Relaxed structures from a DFT study of interstitial H near the interface of amorphous HfO2 on amorphous Al2O3

They can include metastable forms and reference structures, such as a clean host or a free molecule. Learned potentials proposed many of the starting structures, and made any amorphous part.

A periodic cell (Al52HHf40O158, net moment 1 μB), relaxed in r2SCAN:
251
Lattice="11 0 0 0 11 0 0 0 23.3476" pbc="T T T"
Al 7.773 5.745 0.004
Al 3.303 7.166 0.056
O 0.753 4.515 0.159
Hf 0.045 6.551 0.268
Hf 1.19 9.495 0.35
Hf 4.696 2.28 0.453
O 9.671 3.08 0.518
O 2.419 0.162 0.554
O 3.752 5.455 0.554
O 7.099 7.265 0.643
Hf 8.167 1.842 0.834
Hf 4.494 9.992 1.022
Hf 8.046 8.953 1.107
O 1.727 7.606 1.207
O 10.017 8.21 1.164
O 4.409 7.83 1.368
O 8.581 10.977 1.482
O 7.469 4.979 1.604
O 0.977 1.936 1.68
O 6.293 9.824 1.849
Hf 5.345 5.815 1.871
O 4.406 1.121 2.023
O 5.054 3.742 1.962
O 10.177 5.625 2.024
Hf 0.053 3.758 2.15
O 0.842 9.87 2.35
O 7.044 1.759 2.628
O 3.405 9.919 2.715
Hf 2.323 0.719 2.762
O 1.637 4.419 3.029
Hf 2.866 7.987 3.15
Hf 10.626 8.359 3.152
O 8.425 9.033 3.19
Hf 8.429 5.256 3.345
O 3.88 6.272 3.347
Hf 7.337 10.886 3.416
O 9.521 3.455 3.523
O 6.582 6.446 3.517
Hf 5.261 2.611 3.668
O 1.122 7.189 3.748
O 3.423 1.857 4.107
O 9.407 6.952 4.178
O 7.06 3.958 4.348
O 1.225 0.826 4.438
O 8.946 0.54 4.487
O 4.496 4.237 4.585
Hf 2.583 5.091 4.596
Hf 7.456 7.923 4.757
O 6.384 9.726 4.808
Hf 8.362 2.49 5.04
O 10.756 9.146 4.998
O 6.436 1.518 5.123
O 3.186 8.398 5.07
Hf 10.736 0.093 5.489
O 1.826 3.474 5.539
Hf 5.742 5.532 5.604
O 7.757 6.014 5.743
O 5.721 7.536 5.879
O 4.15 0.203 5.964
Hf 2.603 1.578 6.089
O 10.095 5.046 6.09
O 1.402 6.04 6.085
Hf 10.594 7.143 6.05
Hf 4.593 9.246 6.147
O 10.249 2.037 6.214
O 8.589 8.55 6.242
O 3.864 5.608 6.687
O 1.357 0.024 6.838
O 4.272 2.759 6.779
O 8.115 3.179 6.879
Hf 0.664 4.132 7.049
Hf 5.581 1.203 7.188
O 0.937 8.203 7.342
O 9.847 10.618 7.431
O 7.658 0.852 7.525
O 6.285 4.947 7.495
Hf 8.438 5.088 7.463
Hf 7.876 9.828 7.527
Hf 2.59 6.988 7.734
O 5.855 10.129 7.655
O 1.688 2.486 7.834
O 9.701 6.832 7.827
O 3.703 8.703 7.974
Hf 9.381 1.776 8.073
Hf 4.609 4.124 8.249
O 3.752 0.776 8.447
O 10.084 3.773 8.45
O 1.594 5.29 8.441
Hf 0.598 9.926 8.356
O 5.81 2.528 8.823
O 8.181 8.909 9.192
O 4.129 5.928 9.339
O 10.936 0.973 9.365
O 8.352 5.493 9.507
Hf 2.203 1.66 9.629
Hf 4.257 10.233 9.694
O 2.004 10.358 9.744
Hf 9.394 7.308 9.803
O 8.427 2.423 9.867
O 3.306 3.526 9.866
O 10.914 8.706 9.919
O 2.17 7.307 9.95
O 6.098 0.143 10.211
O 5.738 8.677 10.19
Hf 2.183 5.239 10.364
O 0.828 3.758 10.543
Hf 9.598 4.108 10.512
Hf 6.622 1.999 10.649
H 4.595 3.756 10.836
Hf 4.522 7.238 10.845
O 3.689 0.954 11.003
O 5.566 3.886 11.024
O 10.515 6.009 10.998
Hf 7.389 9.69 11.001
Hf 10.178 0.672 11.295
Hf 1.468 8.865 11.347
O 3.532 8.989 11.291
O 8.431 7.915 11.487
O 1.27 1.394 11.578
O 8.128 0.544 11.788
O 10.095 2.641 11.931
O 8.176 4.431 12.018
O 3.269 5.979 12.019
O 6.134 6.552 12.022
Al 0.834 3.084 12.193
Al 6.467 4.819 12.197
O 10.934 10.049 12.194
Al 2.816 1.1 12.575
O 6.519 2.201 12.73
Al 10.754 6.235 12.76
O 1.127 7.399 12.814
Al 7.507 7.413 12.947
O 6.952 9.198 12.975
O 0.602 4.695 13.08
O 2.115 10.453 13.245
O 2.275 2.863 13.277
Al 8.148 1.437 13.398
O 9.089 6.324 13.538
O 4.282 0.633 13.585
Al 2.783 6.624 13.638
O 9.84 0.764 13.695
O 6.611 4.651 13.949
Al 0.359 10.699 13.922
Al 8.395 4.6 14.003
O 3.561 8.212 14.007
Al 5.62 1.594 14.124
O 8.722 2.887 14.314
Al 3.602 10.038 14.252
O 4.394 5.882 14.491
O 7.027 0.552 14.56
Al 1.555 4.063 14.636
O 6.787 7.346 14.709
Al 6.866 9.78 14.653
O 0.876 1.223 14.931
Al 10.263 2.138 14.971
O 1.957 5.828 15.048
Al 4.932 7.562 15.016
Al 5.372 4.616 15.179
O 5.213 9.519 15.281
O 10.837 9.663 15.251
O 5.226 2.799 15.401
O 10.893 3.817 15.39
O 8.233 9.212 15.634
O 8.454 5.227 15.816
O 3.127 10.848 15.771
Al 8.217 7.337 15.895
Al 2.24 1.369 16.025
O 2.462 3.213 15.961
O 9.994 7.099 16.207
O 9.653 1.225 16.35
Al 10.273 5.2 16.447
Al 9.335 10.426 16.386
Al 0.07 8.466 16.525
O 4.326 7.357 16.674
Al 2.294 6.267 16.795
O 5.867 4.91 16.901
Al 4.366 10.317 17.009
Al 5.528 2.39 17.17
O 1.646 7.934 17.152
Al 7.654 4.684 17.342
O 5.34 0.719 17.415
O 7.265 2.868 17.368
O 0.747 5.532 17.365
O 7.368 7.183 17.486
Al 8.522 1.668 17.591
O 8.03 10.991 17.639
O 2.511 1.569 17.74
O 10.351 9.691 17.664
Al 2.561 3.404 17.768
Al 5.621 7.626 17.819
O 3.215 5.186 17.883
O 9.612 4.4 17.956
O 5.524 9.338 18.033
O 2.967 10.085 18.197
O 4.428 3.175 18.419
Al 4.919 4.987 18.469
Al 2.134 8.668 18.694
Al 6.847 10.291 18.7
O 1.193 3.555 18.947
Al 0.182 5.053 19.035
O 7.632 5.147 19.082
Al 2.698 0.522 19.247
O 9.142 2.074 19.159
O 5.329 6.593 19.187
Al 8.013 7.004 19.282
Al 10.704 10.384 19.259
O 0.866 0.651 19.545
O 9.731 6.924 19.529
O 7.638 8.89 19.511
Al 8.832 3.864 19.606
O 0.705 9.004 19.699
O 1.126 6.267 19.981
O 3.075 7.926 19.955
O 6.71 0.451 20.118
Al 1.01 2.319 20.201
O 2.763 2.002 20.292
O 5.364 4.448 20.285
Al 3.988 3.222 20.402
O 9.464 10.796 20.418
Al 0.018 7.574 20.478
Al 8.275 1.297 20.555
O 10.288 4.247 20.555
O 3.781 10.654 20.55
Al 2.698 6.323 20.804
O 7.855 3.068 20.89
Al 5.73 6.109 21.001
O 7.27 7.002 21.015
O 2.99 4.542 21.14
Al 7.253 8.742 21.22
Al 3.983 8.899 21.163
Al 5.286 0.315 21.276
O 5.074 2.255 21.443
O 5.665 9.388 21.55
Al 6.392 3.503 21.668
O 4.326 6.976 21.741
O 0.486 2.421 21.914
O 0.081 8.106 22.195
Al 9.541 10.641 22.165
O 8.478 1.026 22.331
Al 10.378 3.879 22.359
O 6.393 5.114 22.43
O 1.941 6.359 22.451
O 8.386 9.321 22.456
O 9.439 5.55 22.736
O 3.116 8.97 22.804
Al 2.509 4.569 22.917
O 0.085 10.968 22.905
O 5.165 0.384 23.058
O 2.829 2.802 23.247
Al 1.345 1.551 23.289
O 6.623 2.732 23.32

A periodic cell (Al52HHf40O158, charge -1), relaxed in r2SCAN:
251
Lattice="11 0 0 0 11 0 0 0 23.3476" pbc="T T T"
Al 7.782 5.727 0
Al 3.306 7.161 0.006
O 0.76 4.514 0.161
Hf 0.049 6.553 0.251
Hf 1.185 9.497 0.341
Hf 4.689 2.305 0.448
O 2.412 0.164 0.542
O 9.675 3.076 0.518
O 3.76 5.449 0.512
O 7.122 7.245 0.652
Hf 8.162 1.849 0.805
Hf 4.506 9.991 0.967
Hf 8.06 8.942 1.074
O 1.752 7.599 1.153
O 10.051 8.224 1.15
O 4.421 7.825 1.316
O 8.602 10.986 1.467
O 7.482 4.946 1.588
O 0.99 1.937 1.692
O 6.317 9.835 1.768
Hf 5.347 5.823 1.851
O 4.394 1.16 2.02
O 5.055 3.765 1.963
O 10.182 5.632 2.018
Hf 0.072 3.768 2.17
O 0.879 9.839 2.357
O 7.04 1.757 2.589
O 3.439 9.93 2.659
Hf 2.342 0.722 2.779
O 1.633 4.395 3.081
Hf 2.874 7.987 3.058
Hf 10.642 8.327 3.157
O 8.439 9.022 3.156
Hf 8.419 5.244 3.337
O 3.882 6.266 3.306
Hf 7.388 10.897 3.361
O 6.592 6.438 3.482
O 9.548 3.473 3.561
Hf 5.267 2.628 3.659
O 1.156 7.163 3.666
O 3.441 1.866 4.134
O 9.411 6.939 4.194
O 7.08 3.943 4.341
O 8.968 0.55 4.484
O 1.247 0.836 4.462
O 4.496 4.226 4.618
Hf 2.59 5.159 4.637
O 6.316 9.717 4.643
Hf 7.443 7.917 4.713
O 3.162 8.478 4.955
O 10.766 9.135 4.99
O 6.45 1.523 5.105
Hf 8.385 2.493 5.07
Hf 10.763 0.083 5.522
O 1.876 3.514 5.622
Hf 5.696 5.537 5.657
O 7.736 6.028 5.755
O 5.737 7.563 5.824
O 4.149 0.234 5.968
O 1.309 6.089 6.042
Hf 4.622 9.268 5.961
Hf 2.625 1.626 6.141
Hf 10.512 7.189 6.116
O 10.254 2.053 6.243
O 10.062 5.081 6.213
O 8.543 8.609 6.198
O 3.789 5.88 6.456
O 1.391 0.019 6.867
O 8.085 3.19 6.908
O 4.312 2.781 6.993
Hf 5.63 1.192 7.111
Hf 0.634 4.098 7.09
O 7.723 0.79 7.437
O 0.881 8.232 7.363
O 9.89 10.578 7.411
O 6.255 5.022 7.535
Hf 8.4 5.114 7.504
Hf 2.533 6.99 7.638
Hf 7.924 9.804 7.596
O 5.893 10.055 7.572
O 3.701 8.698 7.8
O 1.614 2.397 7.918
O 9.544 6.966 7.872
Hf 9.363 1.786 8.123
O 1.469 5.378 8.402
Hf 0.622 9.964 8.442
O 3.915 0.685 8.499
O 10.057 3.736 8.493
Hf 4.942 4.014 8.703
O 6.064 2.331 8.758
O 4.192 5.903 9.349
O 10.74 0.759 9.445
O 8.399 9.254 9.41
Hf 4.295 9.89 9.383
O 8.38 5.486 9.542
Hf 2.516 1.668 9.632
O 3.18 3.61 9.674
O 2.14 10.397 9.763
O 2.294 7.343 9.921
Hf 9.43 7.368 9.884
O 8.506 2.261 10.006
O 5.788 8.396 9.993
O 0.004 8.689 9.994
O 5.974 10.899 10.178
Hf 2.191 5.29 10.285
O 0.728 3.968 10.637
Hf 9.566 4.108 10.566
Hf 6.332 1.831 10.69
O 5.846 3.918 10.669
Hf 4.529 7.12 10.916
O 4.22 1.646 10.986
O 10.424 6.085 11.064
Hf 7.173 9.513 11.062
O 3.677 8.993 11.239
Hf 10.025 0.746 11.323
O 1.715 1.633 11.543
O 8.313 7.832 11.504
Hf 1.569 8.948 11.481
O 8.088 0.293 11.735
O 10.219 2.572 12.012
O 3.192 5.91 12.019
O 8.284 4.448 12.126
Al 6.508 4.629 12.126
O 6.112 6.399 12.06
O 10.964 10.195 12.1
Al 0.878 3.185 12.217
Al 3.309 1.884 12.529
O 6.665 2.197 12.678
Al 10.677 6.279 12.813
O 1.102 7.382 12.804
Al 7.429 7.287 13.003
O 6.775 9.066 13.014
H 4.527 2.928 13.197
O 0.381 4.719 13.203
O 1.98 10.04 13.311
O 2.232 3.151 13.368
O 4.203 0.574 13.467
Al 8.094 1.365 13.457
O 9.008 6.399 13.633
Al 2.748 6.577 13.633
O 9.747 0.682 13.727
O 6.591 4.551 13.935
O 3.626 8.128 13.921
Al 0.357 10.65 13.901
Al 5.492 1.707 14
Al 8.381 4.56 14.039
Al 3.536 10.008 14.172
O 8.707 2.834 14.344
O 6.876 0.531 14.5
O 4.332 5.785 14.51
Al 1.454 4.145 14.708
Al 6.76 9.768 14.658
O 0.876 1.215 14.83
O 6.711 7.248 14.757
Al 10.251 2.106 14.963
Al 4.887 7.464 15.009
Al 5.324 4.508 15.15
O 1.899 5.882 15.073
O 10.767 9.647 15.25
O 5.135 9.478 15.314
O 5.226 2.704 15.504
O 10.85 3.771 15.491
O 8.161 9.195 15.596
O 3.14 10.895 15.711
O 8.44 5.182 15.842
Al 8.186 7.304 15.864
Al 2.223 1.392 15.969
O 2.416 3.235 15.969
O 9.956 7.081 16.235
O 9.685 1.192 16.363
Al 9.294 10.397 16.358
Al 10.252 5.193 16.49
Al 0.033 8.45 16.524
O 4.226 7.284 16.665
Al 2.326 6.286 16.809
O 5.831 4.889 16.886
Al 4.328 10.288 16.959
Al 5.543 2.309 17.228
O 1.61 7.936 17.153
Al 7.594 4.685 17.346
O 7.267 2.853 17.416
O 0.758 5.527 17.37
O 7.326 7.16 17.462
O 7.99 0.002 17.597
O 5.366 0.629 17.558
Al 8.549 1.661 17.59
O 2.512 1.557 17.699
O 10.302 9.669 17.659
Al 2.545 3.389 17.761
Al 5.568 7.579 17.78
O 3.194 5.156 17.918
O 9.634 4.416 18.01
O 5.446 9.276 17.99
O 2.924 10.082 18.149
O 4.426 3.138 18.432
Al 4.903 4.954 18.461
Al 6.709 10.36 18.608
Al 2.105 8.673 18.68
O 1.187 3.521 18.949
Al 0.196 5.014 19.027
O 7.616 5.158 19.081
Al 2.686 0.515 19.205
O 9.162 2.065 19.162
O 5.298 6.569 19.164
Al 7.968 7.052 19.25
Al 10.678 10.375 19.237
O 7.542 8.944 19.449
O 0.851 0.639 19.515
O 9.67 7.011 19.542
Al 8.826 3.873 19.605
O 0.693 9.012 19.696
O 3.055 7.922 19.928
O 1.087 6.267 19.969
O 6.684 0.461 20.11
Al 0.997 2.289 20.201
O 2.75 1.978 20.28
O 5.348 4.444 20.282
Al 3.968 3.209 20.384
O 9.449 10.786 20.405
Al 8.257 1.287 20.532
Al 10.99 7.585 20.467
O 3.781 10.644 20.502
O 10.283 4.243 20.568
Al 2.677 6.314 20.765
O 7.832 3.059 20.862
Al 5.727 6.114 20.971
O 7.232 7.05 20.979
O 2.966 4.532 21.109
Al 3.972 8.898 21.131
Al 7.224 8.794 21.165
Al 5.263 0.331 21.26
O 5.055 2.262 21.431
Al 6.378 3.51 21.642
O 5.638 9.406 21.58
O 4.315 6.976 21.706
O 0.486 2.41 21.915
Al 9.534 10.641 22.149
O 0.079 8.106 22.184
O 8.47 1.028 22.311
Al 10.385 3.873 22.363
O 6.412 5.127 22.397
O 1.935 6.349 22.417
O 8.371 9.323 22.427
O 9.445 5.548 22.73
O 3.105 8.974 22.768
Al 2.503 4.569 22.89
O 0.07 10.965 22.905
O 5.142 0.42 23.04
O 2.821 2.807 23.235
Al 1.346 1.553 23.298
O 6.616 2.747 23.298

A periodic cell (Al52HHf40O158, charge -1), relaxed in r2SCAN:
251
Lattice="11 0 0 0 11 0 0 0 23.3476" pbc="T T T"
Al 3.301 7.184 0.037
O 0.764 4.535 0.149
Hf 0.053 6.576 0.236
Hf 4.711 2.31 0.446
Hf 1.193 9.523 0.371
O 9.683 3.096 0.518
O 3.754 5.478 0.539
O 2.425 0.187 0.553
O 7.111 7.282 0.62
Hf 8.187 1.85 0.82
Hf 4.512 10.006 0.994
O 10.056 8.253 1.138
Hf 8.068 8.965 1.106
O 1.737 7.618 1.179
O 4.424 7.853 1.337
O 8.604 10.983 1.45
O 7.491 4.999 1.593
O 1.001 1.966 1.692
O 6.31 9.844 1.823
O 5.072 3.779 1.945
Hf 5.357 5.85 1.861
O 4.422 1.171 2.018
O 10.219 5.693 2.021
Hf 0.089 3.807 2.154
O 0.874 9.851 2.37
O 7.071 1.775 2.599
O 3.433 9.959 2.674
Hf 2.37 0.763 2.782
O 1.651 4.415 3.074
Hf 2.901 8.021 3.116
Hf 10.669 8.281 3.134
O 8.441 9.029 3.169
O 3.902 6.297 3.317
Hf 8.415 5.271 3.351
Hf 7.36 10.897 3.401
O 9.552 3.496 3.514
O 6.594 6.483 3.49
Hf 5.292 2.663 3.652
O 1.199 7.159 3.721
O 3.481 1.877 4.139
O 9.418 6.949 4.187
O 7.086 3.955 4.313
O 8.992 0.545 4.427
O 1.28 0.864 4.453
O 4.52 4.264 4.602
Hf 2.607 5.178 4.635
Hf 7.458 7.939 4.745
O 6.413 9.751 4.79
Hf 8.408 2.494 5.001
O 3.214 8.504 4.999
O 10.783 9.121 4.956
O 6.478 1.514 5.064
Hf 10.781 0.069 5.447
O 1.94 3.526 5.606
Hf 5.699 5.56 5.68
O 7.742 6.023 5.736
O 5.775 7.593 5.905
O 4.195 0.21 5.95
O 10.245 2.042 6.135
O 10.07 5.072 6.118
O 1.332 6.059 6.074
Hf 10.531 7.16 6.085
Hf 2.658 1.611 6.15
O 8.607 8.56 6.233
Hf 4.586 9.235 6.18
O 3.813 5.91 6.475
O 8.092 3.177 6.844
O 1.395 10.978 6.813
O 4.372 2.785 6.927
Hf 0.673 4.157 7.05
Hf 5.665 1.19 7.052
O 0.912 8.188 7.335
O 7.761 0.817 7.406
O 9.893 10.604 7.356
O 6.275 4.983 7.527
Hf 8.424 5.093 7.465
Hf 7.918 9.825 7.543
Hf 2.557 6.963 7.721
O 5.904 10.146 7.668
O 1.492 2.385 7.793
O 9.613 6.895 7.857
Hf 9.439 1.801 7.999
O 3.694 8.701 7.97
Hf 0.603 9.907 8.337
O 3.702 0.747 8.399
O 10.038 3.788 8.395
O 1.579 5.296 8.427
Hf 4.937 3.929 8.661
O 6.029 2.249 8.79
O 8.37 9.229 9.348
O 10.798 0.819 9.383
O 4.203 5.822 9.369
O 8.355 5.499 9.515
Hf 2.222 1.62 9.559
O 3.216 3.406 9.562
O 1.99 10.335 9.733
Hf 4.247 10.258 9.698
O 8.57 2.337 9.896
Hf 9.389 7.329 9.857
O 10.967 8.637 9.917
O 2.272 7.265 9.97
O 5.74 8.649 10.146
O 6.053 0.112 10.337
O 0.683 3.873 10.443
Hf 2.314 5.105 10.36
Hf 9.629 4.127 10.506
Hf 6.736 1.963 10.665
O 5.82 3.854 10.696
Hf 4.468 7.218 10.821
O 3.667 0.923 10.986
O 10.424 6.072 11.066
Hf 7.257 9.619 11.064
Hf 1.489 8.837 11.329
O 3.547 9.024 11.292
Hf 10.289 0.824 11.354
O 1.327 1.49 11.494
O 8.354 7.891 11.498
O 8.227 0.452 11.707
H 2.598 3.873 11.745
O 10.216 2.714 12.01
O 8.236 4.408 12.042
Al 6.498 4.758 12.033
O 6.123 6.498 11.97
Al 1.034 3.244 12.132
O 3.282 6.104 12.051
O 10.987 10.114 12.149
Al 2.807 1.103 12.578
O 6.562 2.145 12.718
Al 10.741 6.257 12.804
O 1.092 7.447 12.857
Al 7.447 7.331 12.962
O 6.858 9.132 13.008
O 0.653 4.76 13.124
O 2.106 10.498 13.283
Al 8.163 1.38 13.394
O 4.31 0.606 13.55
O 2.12 2.672 13.514
O 9.046 6.331 13.573
O 9.864 0.762 13.675
Al 2.733 6.643 13.66
O 6.563 4.613 13.841
Al 8.355 4.556 13.961
Al 0.362 10.678 13.956
Al 5.635 1.565 14.111
O 3.518 8.23 14.062
O 8.69 2.847 14.313
Al 3.592 10.054 14.265
O 7.034 0.496 14.535
O 4.36 5.879 14.517
Al 1.521 4.049 14.679
O 6.736 7.301 14.728
Al 6.834 9.733 14.678
Al 10.251 2.118 14.973
Al 4.885 7.544 15.045
O 0.79 1.116 15.104
Al 5.372 4.607 15.125
O 1.937 5.832 15.086
O 10.783 9.591 15.216
O 5.195 9.509 15.327
O 5.228 2.783 15.373
O 10.858 3.797 15.403
O 8.207 9.168 15.635
O 8.411 5.198 15.801
O 3.156 10.898 15.773
Al 8.194 7.282 15.876
Al 2.224 1.389 16.044
O 2.437 3.239 16.023
O 9.967 7.061 16.221
O 9.549 1.197 16.31
Al 10.249 5.177 16.45
Al 9.3 10.396 16.378
Al 0.042 8.435 16.517
O 4.301 7.348 16.709
Al 2.274 6.254 16.819
O 5.837 4.884 16.879
Al 4.367 10.331 17.011
Al 5.499 2.403 17.157
O 1.621 7.924 17.153
Al 7.624 4.665 17.332
O 5.338 0.731 17.419
O 7.236 2.857 17.376
O 0.724 5.514 17.377
O 7.35 7.17 17.482
Al 8.471 1.636 17.584
O 10.345 9.69 17.646
O 8.007 10.951 17.649
O 2.516 1.574 17.764
Al 2.546 3.41 17.808
Al 5.613 7.632 17.827
O 3.191 5.2 17.942
O 9.588 4.385 17.952
O 5.505 9.341 18.056
O 2.956 10.088 18.186
O 4.417 3.183 18.427
Al 4.91 4.994 18.466
Al 2.127 8.669 18.678
Al 6.838 10.268 18.723
O 1.171 3.55 18.971
Al 0.157 5.051 19.044
O 9.129 2.053 19.137
O 7.613 5.135 19.072
Al 2.7 0.522 19.247
O 5.337 6.594 19.192
Al 10.701 10.385 19.242
Al 8 6.986 19.275
O 9.722 6.906 19.51
O 7.628 8.867 19.52
O 0.866 0.644 19.554
Al 8.817 3.846 19.587
O 0.695 8.999 19.676
O 3.069 7.931 19.941
O 1.113 6.265 19.977
O 6.71 0.441 20.122
Al 1.012 2.308 20.215
O 2.763 2 20.304
O 5.362 4.452 20.287
Al 3.986 3.225 20.4
O 9.463 10.784 20.405
Al 8.276 1.287 20.545
Al 0.005 7.575 20.457
O 3.791 10.655 20.536
O 10.26 4.242 20.555
Al 2.693 6.326 20.781
O 7.84 3.055 20.864
Al 5.727 6.107 21.002
O 7.276 6.987 21.021
O 2.989 4.55 21.129
Al 7.25 8.727 21.233
Al 3.982 8.901 21.152
Al 5.286 0.324 21.272
O 5.077 2.259 21.431
O 5.664 9.388 21.558
Al 6.394 3.507 21.656
O 4.327 6.988 21.726
O 0.492 2.433 21.922
O 0.064 8.112 22.163
Al 9.55 10.638 22.157
O 8.497 1.034 22.314
Al 10.38 3.889 22.361
O 6.39 5.113 22.43
O 1.945 6.375 22.428
O 8.39 9.324 22.446
O 9.444 5.558 22.728
O 3.114 8.988 22.788
Al 2.517 4.589 22.907
O 0.087 10.977 22.903
O 5.171 0.409 23.047
O 2.84 2.825 23.242
Al 1.358 1.576 23.303
O 6.64 2.737 23.303
Al 7.778 5.757 23.338
